cubic spinel CdIn2O4, calculated at 300 K / DFT (r2SCAN) / phononic part of the thermal conductivity 17 W/m-K / monoisotopic lattice thermal conductivity 17 W/m-K / lattice thermal conductivity κL for 100 nm grains 6.9 W/m-K / phonon thermal diffusivity 6.8 mm²/s / constant-volume heat capacity 2.42 MJ/(m³ K) / heat-capacity-weighted mean anharmonic linewidth relative to frequency (%) 1.4
Ba2LaAlTe5 [No. 36], calculated at 300 K / r2SCAN+rVV10 / phononic part of the thermal conductivity 1.2 W/m-K / monoisotopic lattice thermal conductivity 1.2 W/m-K / lattice thermal conductivity κL for 100 nm grains 0.94 W/m-K / phonon thermal diffusivity 1.1 mm²/s / constant-volume heat capacity 1.09 MJ/(m³ K) / heat-capacity-weighted mean anharmonic linewidth relative to frequency (%) 1.5
Mg3PtO2(BO3)2 [No. 12], calculated at 600 K / DFT (r2SCAN) / lattice contribution to the thermal conductivity parallel to a 4.9 W/m-K / LTC along the b-axis 18 W/m-K / lattice thermal conductivity along the c axis 9.3 W/m-K
O3-NaScO2, calculated at 600 K / DFT (r2SCAN) / lattice contribution to the thermal conductivity parallel to a 7.0 W/m-K / LTC along the b-axis 7.0 W/m-K / lattice thermal conductivity along the c axis 3.3 W/m-K